DFT results

Compound; Symmetry; Method; Remark; Electron effective mass [m_0]
Ga2SeTe2; Imm2; PBEsol; doubtful; 0.27
Hf2ZrS4Se2; Cm, no. 8; r²SCAN+D3(BJ); doubtful; 0.62
CdHgZn3Se5; R3m, no. 160; r2SCAN; -; 0.08
LaY2LuO6; P3m1; WC; doubtful; 1.59
CaSnTe2; R-3m; r2SCAN; -; 0.22
Na2In2TeSe3; C2, no. 5; PBEsol; -; 0.19
Li2Mg2InGaO6; C2, no. 5; PBEsol; -; 0.31
NaScSSe; P3m1, no. 156; r2SCAN; doubtful; 1.29
Ba2AlBiO6; Fm-3m, no. 225; AK13; -; 0.18
Mg2CdZn2O5; R3m, no. 160; LDA; -; 0.20
BaIn2Te2Se2; C2, no. 5; r²SCAN+SOC; doubtful; 0.34
half-Heusler HfRhBi; -; r2SCAN; -; 0.16
BiSc3In2N6; P3m1, no. 156; LDA; -; 0.42
Al3P2As; P3m1; WC; -; 0.32
Al2AsSb; P-4m2, no. 115; PBEsol; -; 0.13
CdBe6S7; R3m, no. 160; PBEsol; -; 0.40